Calculated properties

LaPtI in P-3m1, sheet, 1 layer
functional: r2SCAN+D3(BJ)
cleavage energy Ecl: 0.2 J/m²